Crystal; System; Theory; Remark; Result
amorphous In-Ga oxide (In:Ga = 1:2); "O atom (bonded to 1 In and 3 Ga; to 2 In and 2 Ga without the defect; 3.79 Å from the defect) at an O vacancy (charge +2; the missing O was bonded to 2 In and 1 Ga; nearest metals In at 1.6 Å, Ga at 2.6 Å, In at 2.6 Å, Ga at 3.1 Å and Ga at 3.6 Å)"; LAK on r2SCAN geometries; "such values missed their lab check; a learned potential made the glass; includes a lasting rearrangement of the glass"; electric quadrupole coupling constant C_Q of the O-17 nucleus -3.05 MHz
amorphous In-Ga oxide (In:Ga = 1:5); O atom (bonded to 3 Ga at 1.87 to 1.97 Å), defect-free, quenched sample 7; HSE06 on r2SCAN geometries; "such values missed their lab check; a learned potential made the glass"; electric quadrupole coupling constant C_Q of the O-17 nucleus 4.65 MHz
amorphous InGaZnO_x (In/Ga/Zn molar ratio 1/3/2); "O atom (bonded to 1 In and 2 Ga; to 1 In, 2 Ga and 1 Zn without the defect; 2.08 Å from the defect) at an O vacancy (charge +2; the missing O was bonded to 3 Ga and 1 Zn; nearest metals Ga at 2.1 Å, Ga at 2.3 Å, Ga at 2.3 Å, Zn at 2.4 Å and Ga at 3.0 Å)"; r²SCAN; "such values missed their lab check; a learned potential made the glass"; "electric quadrupole coupling constant C_Q of the O-17 nucleus 5.47 MHz; electric field gradient asymmetry parameter 0.52"
amorphous InGaZnO_x (In/Ga/Zn molar ratio 10/1/1); "O atom (bonded to 3 In; 3.02 Å from the defect) at interstitial H (charge +1; as a hydroxyl; nearest metals Zn at 2.5 Å, In at 2.8 Å, In at 2.9 Å, In at 2.9 Å and In at 3.0 Å)"; LAK on r2SCAN geometries; "such values missed their lab check; a learned potential made the glass"; electric quadrupole coupling constant C_Q of the O-17 nucleus 3.16 MHz
amorphous-phase InGaZnO4; "O atom (bonded to 2 In, 1 Ga and 1 Zn; 2.90 Å from the defect) at interstitial H (charge -1; as H on metal; nearest metals Zn at 1.6 Å, In at 1.9 Å, Zn at 2.5 Å, Ga at 3.5 Å and Ga at 3.5 Å)"; HSE06 on r2SCAN geometries; "such values missed their lab check; a learned potential made the glass; usually not the lowest form at this charge"; electric quadrupole coupling constant C_Q of the O-17 nucleus 1.81 MHz
In-Ga-O in the amorphous phase (In:Ga at. ratio 2:1); "O atom (bonded to 2 In and 2 Ga; 2.63 Å from the defect) at an O vacancy holding one H (charge -1; as H on metal; the missing O was bonded to 2 In and 1 Ga; nearest metals Ga at 1.8 Å, In at 2.0 Å, In at 2.4 Å, In at 3.4 Å and In at 3.5 Å)"; r²SCAN; "such values missed their lab check; a learned potential made the glass; it may ionize in a larger cell; metals trap two of the electrons, and in HSE06 such forms are almost never as stable as charge +1; includes a lasting rearrangement of the glass"; "electric quadrupole coupling constant C_Q of the O-17 nucleus 1.87 MHz; electric field gradient asymmetry parameter 0.85"
amorphous Ga-Zn oxide (Ga:Zn = 5:1); O atom (bonded to 3 Ga at 1.83 to 1.91 Å), defect-free, quenched sample 8; HSE06 on r2SCAN geometries; "such values missed their lab check; a learned potential made the glass"; electric quadrupole coupling constant C_Q of the O-17 nucleus 5.66 MHz
amorphous In-Ga-Zn oxide (In:Ga:Zn = 5:1:6); "O atom (bonded to 1 In and 3 Zn; 3.98 Å from the defect) at an O vacancy holding one H (charge -1; as H on metal; the missing O was bonded to 4 Zn; nearest metals Zn at 1.8 Å, Zn at 1.9 Å, Zn at 2.1 Å, Zn at 2.1 Å and Ga at 3.5 Å)"; HSE06 on r2SCAN geometries; "such values missed their lab check; a learned potential made the glass; it may ionize in a larger cell; metals trap two of the electrons, and in HSE06 such forms are almost never as stable as charge +1; the sign means little, as η is near 1"; electric quadrupole coupling constant C_Q of the O-17 nucleus 2.52 MHz
In-Zn-O in the amorphous phase (In:Zn at. ratio 5:1); "O atom (bonded to 4 In; 2.51 Å from the defect) at interstitial H (charge +1; as a hydroxyl; nearest metals In at 2.6 Å, In at 2.6 Å, In at 2.6 Å, In at 2.8 Å and Zn at 2.8 Å)"; LAK on r2SCAN geometries; "such values missed their lab check; a learned potential made the glass; includes a lasting rearrangement of the glass; the sign means little, as η is near 1"; electric quadrupole coupling constant C_Q of the O-17 nucleus 1.25 MHz
amorphous-phase Ga2O3; "O atom (bonded to 3 Ga; 2.93 Å from the defect) at an O vacancy holding one H (charge +1; as H on metal; the missing O was bonded to 3 Ga; nearest metals Ga at 1.9 Å, Ga at 1.9 Å, Ga at 2.2 Å, Ga at 3.2 Å and Ga at 3.4 Å)"; HSE06 on r2SCAN geometries; "such values missed their lab check; a learned potential made the glass"; electric quadrupole coupling constant C_Q of the O-17 nucleus 6.80 MHz
In-Zn-O in the amorphous phase (In:Zn at. ratio 1:1); "O atom (bonded to 3 In; to 3 In and 1 Zn without the defect; 2.84 Å from the defect) at an O vacancy (charge +2; the missing O was bonded to 2 In and 2 Zn; nearest metals In at 2.1 Å, In at 2.2 Å, Zn at 2.4 Å, Zn at 2.7 Å and Zn at 3.3 Å)"; HSE06 on r2SCAN geometries; "such values missed their lab check; a learned potential made the glass; the sign means little, as η is near 1"; electric quadrupole coupling constant C_Q of the O-17 nucleus 2.50 MHz
In-Ga-O in the amorphous phase (In:Ga at. ratio 1:1); "O atom (bonded to 2 In and 1 Ga; 2.66 Å from the defect) at an O vacancy (charge 0; the missing O was bonded to 1 In and 2 Ga; nearest metals Ga at 1.5 Å, Ga at 1.7 Å, In at 2.3 Å, In at 3.5 Å and In at 3.6 Å)"; r²SCAN; "such values missed their lab check; a learned potential made the glass"; "electric quadrupole coupling constant C_Q of the O-17 nucleus 6.01 MHz; electric field gradient asymmetry parameter 0.44"